Computed values

P42/nmc tetragonal Hf0.5Zr0.5O2, Sr on 3.12% of cation sites, compensating O vacancies on 1.56% of O sites, epitaxial constraint: polar phase (111), biaxial strain +2%, orientation of lowest energy for this phase, 1 SQS, Zr16Hf15SrO63 by r2SCAN+rVV10 (remark: the tetragonal cell is distorted, and is tetragonal only on average) → average bond length of Sr 2.497 angstrom
an O vacancy near the interface of orthorhombic Hf0.5Zr0.5O2(100) on amorphous Al2O3, 0.8 Å into the orthorhombic Hf0.5Zr0.5O2 from interface 1, total charge 0, reaction: the O vacancy + H2 → 2 H on its cations by DFT-HSE06 (remark: one path at one site in one model; the bonds that change differ from those named; a carrier stays in the bands, so the reacting atoms have another charge; not checked against measurements) → barrier height for the reverse reaction 0.66 eV
Pmc21 MgZnO2 doped with 2.6×10^21 cm^-3 W on Zn sites (12.5% substitution), ordered alloy host, neutral dopants in a periodic supercell, lattice fixed at undoped r2SCAN values, C_s site, without spin-orbit coupling by TASK on r2SCAN geometries (remark: not checked against measurements; the host is distorted throughout the cell; another form is close in energy, and other methods may prefer it; the conduction band edge is ill-defined) → energy shift of the lowest minority-spin split CBM level relative to the undoped host -2.396 eV, spectral weight (SW) of the lowest-energy minority-spin level arising from CBM splitting 24 %, minority-spin CB edge shift (doped − undoped), second-lowest split level 1.130 eV, CBM spectral weight in the second lowest of its split levels (minority spin) 48 %
reaction MoH(Cp)* → MoH* + (Cp)* on Mo(110) by harmonic transition-state theory on rev-vdW-DF2 (remark: this method missed its lab check on barriers; an adsorbate's ring lies on the surface, and has nearly left its metal) → log10 of the forward rate constant in s⁻¹ at 200 °C 8.4, log10 of the forward rate constant in s⁻¹ at 300 °C 9.2, log10 of the forward rate constant in s⁻¹ at 400 °C 9.8
non-crystalline InGaZnO4 formed by cooling at 3 kelvin per picosecond, In atom (with a share of the trapped electrons; neighbours O at 2.07, 2.14, 2.20, 2.28 and 2.43 Å; nearest metal In at 2.85 Å; 1.89 Å from the defect) at an O vacancy with one H 2.9 Å away (charge -1; as H on metal; the missing O was bonded to 3 In; the metals nearest to the vacant site are In at 1.9 Å, In at 1.9 Å, In at 2.0 Å, Zn at 2.9 Å and Ga at 3.5 Å) by LAK ΔSCF on r2SCAN geometries (remark: not checked against measurements; a learned potential made the glass; metals trap two of the electrons, and in HSE06 such forms are almost never as stable as charge +1; includes a lasting rearrangement of the glass; without the cell's charged background, about 0.2 eV higher per unit of positive charge) → In 3d BE shift vs. mean In BE of the defect-free film -0.52 eV
Br/Ir(100) with 10.2 Br atoms nm⁻² adsorbed on the originally clean surface, reaction 1/2 Br2(g) → Br(surface), 1.18 nm² supercell by rev-vdW-DF2//r2SCAN+rVV10 (remark: r2SCAN+rVV10 missed its lab check) → integral reaction energy at this coverage, averaged from zero coverage -1.45 eV, average ΔE of reaction over the coverage range from 6.8 per nm² to the present coverage -0.44 eV
OH-terminated α-cristobalite SiO2(101) with 4.9 single Si-OH groups per nm², band of the O-H stretch of hydrogen-bonded OH bonded to Si (the higher in wavenumber of 2 such; one mode per cell) at the reacting site after the step O-H* + SiMe3(OEt) → O-SiMe2(OEt)* + CH4, 1.6 nm² surface cell by DFT-PBEsol (remark: the product may have lower forms) → mean bond distance of the stretching bonds 0.987 angstrom
(100) LiF surface, ligand transfer F* + Zn(acac)2 → acac* + ZnF(acac), which hands acac to a top Li atom (originally bonded to 5 F), 1.18 nm² supercell by rev-vdW-DF2//r2SCAN+rVV10 (remark: r2SCAN+rVV10 missed its lab check on barriers; a higher saddle may lie on the way; crowded by its periodic images; no saddle was found; the ligand ends on another atom) → activation energy from the adsorbed state 2.31 eV, maximum energy climb along the path through desorption, from any state to a later one 2.31 eV
O-transfer step from adsorbed CCHCHCHCO to the Pt(111) surface, CCHCHCHCO* → CCHCHCHC* + O* by optB88-vdW//rev-vdW-DF2 (remark: not checked against measurements) → reaction energy at infinite separation of the adsorbed species 0.57 eV
pristine Ru(0001) after an uptake of 1.3 S atoms nm⁻², recoil ejection of S from the surface, single trajectory, topmost S bonded to 3 Ru atoms of the slab and given 6.482 eV of kinetic energy along the outward normal, 0.76 nm² supercell, T = 0 K by r2SCAN molecular dynamics → peak retarding force on the recoiling sulfur atom 4.08 eV/Å, displacement of S along the outward surface normal at the maximum restoring force 0.79 angstrom, θ_exit (from the surface normal, as the S comes clear) 3 deg, lateral kinetic energy of the S atom as it clears the surface 0.00 eV, total kinetic energy of the slab atoms at the moment the S comes clear 0.17 eV, greatest atomic displacement in the substrate at the instant the recoiling S escapes 0.22 angstrom
Si3H8* → SiH3SiH2SiH2* + H* on Ni-precovered, Si-terminated NiSi2(111) (15.6 Ni/nm²), supercell area of 1.15 nm² by harmonic transition-state theory on RPBE//rev-vdW-DF2 (remark: an adsorbate has partly split; an adsorbed state may be short-lived) → 300 °C reverse rate constant per site at unit coverages, log10(k/s⁻¹) 7.3
AlP (F-43m) with Be on 6.25% of the Al sites (1.5×10²¹ cm⁻³), periodic array of neutral dopants, at the undoped r2SCAN lattice, no spin-orbit coupling by DFT-r2SCAN (remark: not checked against measurements) → Ω_cell × rms hole–dopant matrix element M_kk′ for k and k′ 0.81 Å⁻¹ apart at 0.16 eV from the band edge 37 eV Å³
monolayer In2Te3 in the α-In2Se3 structure, in a form with sixfold metals and the middle anion off-centre, on its own relaxed lattice by DFT (LDA) (remark: not checked against measurements; the gap closes away from the polar form, so it's sensitive to the k-mesh) → energy relative to the polar phase -14.13 meV per 5-atom cell
c-boron nitride, B self-interstitial, charge +3, Td symmetry, atom: the defect's B, with 4 N and 6 B as neighbours by PBEsol at r2SCAN's lattice → highest single-atom vibrational wavenumber with all other atoms frozen 809 cm^-1
pristine Au(111), ordered monolayer of the sulfonic acid C6H6O3S (R-SO3H → RSO3* + ½ H2, R = phenyl), 1-molecule cell, 3.43 molecules/nm² by optB88-vdW on rev-vdW-DF2 geometries (remark: this kind of calculation missed its lab check; such changes were mostly too negative; noisy by about 0.05 eV; without the herringbone reconstruction) → ΔWF upon coating -1.42 eV
amorphous 5:1:6 indium-gallium-zinc oxide, Zn atom (bonded to 4 O at 1.92 to 2.25 Å), non-defective cell, melt-quench realization 7 by HSE06 on r2SCAN geometries (remark: such values missed their lab check; a learned potential made the glass) → ⁶⁷Zn quadrupole coupling C_Q (eQV_zz/h) -33.5 MHz
(2×1)-reconstructed Si0.5Ge0.5(100) surface with every dimer atom capped by a single Cl, one impact of a neutral 35 eV Ar atom, normal incidence, aimed 0.1 Å from the highest Si atom, on a line passing 0.64 Å from an Cl 1.9 Å above the top and 0.10 Å from an Si at the top, slab at 0 K, at the moment of greatest force on the projectile by PBEsol on r2SCAN geometries (remark: not checked against measurements; one trajectory, not a mean) → relative potential energy (reference: substrate at rest, projectile far from the surface) 14.65 eV
hydroxylated (001) face of monoclinic-phase HfO2 bearing 7.6 bridging OH groups per square nanometer, surface O atom (bonded to 2 Hf, and to C of the adsorbate; accepting an H bond from O; 0.1 Å below the adsorbate-free surface's top heavy atom) beside intact adsorbed hexafluoroacetylacetone (enol), surface concentration Γ = 0.95 nm⁻² by HSE06 ΔSCF on r2SCAN+rVV10 geometries (remark: its lab check passed, but had no case like this; at best metastable, as a reacted form is lower) → BE(O 1s) relative to E_vac of the surface prior to adsorption (single-line experimental calibration) 537.12 eV, O 1s core-level shift with respect to the substrate line 1.81 eV
wurtzite GaN (P63mc), Fe on Ga's site next to interstitial Be, charge +1, spin 2, about Cs symmetry, nucleus: Be with 3 N at 1.65 to 1.77 Å, 1 Fe at 2.24 Å and 4 Ga at 2.27 to 2.61 Å, part of the defect, 2.24 Å from the atom with the most spin by DFT-HSE06 → principal ⁹Be hyperfine coupling smallest in magnitude 1.14 MHz, ⁹Be hyperfine eigenvalue with the intermediate magnitude -1.21 MHz, ⁹Be hyperfine eigenvalue with the largest magnitude 1.32 MHz
β-Ga2O3 (C2/m), vacancy of Ga next to interstitial H, on the Ga site with 4 O neighbours at a mean 1.84 Å, net spin 1 μB at charge -1 and 0 μB at charge -2, in a metastable form at charge -1 by HISS (remark: such values missed their lab check) → vertical emission energy for radiative capture of an electron by the defect in charge state -1 1.70 eV, vertical electron photoionization energy of the defect in charge state -2 4.67 eV
antipolar Pbca phase of ZrO2 with La and Ta substituted on 6.25% and 6.25% of the cation sites, respectively, epitaxial constraint: polar phase (001), biaxial strain 0%, orientation of lowest energy for this phase, 1 SQS, Zr28La2Ta2O64 by DFT-PBEsol (remark: not checked against measurements) → energy relative to the polar o-phase (Pca2_1) film -10.2 meV per formula unit
gallium zinc oxide (amorphous, 5 Ga per 1 Zn), O atom (neighbours Ga at 1.90 Å (which has 6 O), Ga at 1.92 Å (5 O), Zn at 2.09 Å (4 O), Ga at 2.13 Å (6 O)), quenched, defect-free, sample ID 7, 1 eV broadening applied, energy calibrant: measured ZnO peak by r2SCAN with half a core hole (remark: such values missed their lab check; a learned potential made the glass) → O K-edge absorption threshold (taken at a cross-section of 0.25 Mb) 532.81 eV, normalized first moment of the O K-edge XAS spectrum over 528–548 eV 539.51 eV, 1st peak energy in O K-XANES (of 2 peaks) 535.2 eV, E_peak (O K-edge XAS, 2nd of 2 peaks) 540.1 eV
Si(111) slab with H atoms on the remaining surface sites, band of the rock of GeH3 bonded to Si (mixed with the motion of the slab's own bonds; 4 modes per cell) at the reacting site after the step Ge2H6(g) → GeH3* + GeH3* (at two neighbouring top atoms (bare Si and bare Si)), 1.2 nm² surface cell by rev-vdW-DF2 (remark: the product may have lower forms; less sure, as it couples to atoms that were held) → harmonic band position averaged over modes with intensities as weights 460 cm^-1
gas-phase ion-pair formation e⁻ + TaCl4(Me-amd) → TaCl3(Me-amd)⁺ + Cl⁻ + e⁻, Me-amd: N,N'-dimethylacetamidinato by B2GP-PLYP-D3(BJ)//ωB97X-D3(BJ) (remark: not checked against measurements) → thermodynamic threshold (T = 0 K) 6.33 eV